Computed values

1. 6H-SiC (P63mc), +2.4% biaxial strain in the (11-20) plane: PBEsol a-axis length 3.129 Å, unit cell dimension c 15.47 Å, D_calc 3.094 g/cc, mean nearest-neighbor separation 1.900 Å, shortest Si–neighbor distance in the first coordination shell 1.899 Å, longest Si bond length in the first coordination shell 1.933 Å; vs observed: unstrained SiC (6H, P63mc): a = 3.082, c = 15.118 Å (298 K), density 3.217 g/cm³ (X-ray)
2. ordered BaZr0.5Ti0.5O3 (P4/mmm), -1.5% biaxial strain in the (001) plane: PBE a-axis length 4.091 Å, unit cell dimension c 8.314 Å, D_calc 6.084 g/cc, mean nearest-neighbor separation 2.188 Å, shortest O–neighbor distance in the first coordination shell 1.982 Å, longest O bond length in the first coordination shell 2.176 Å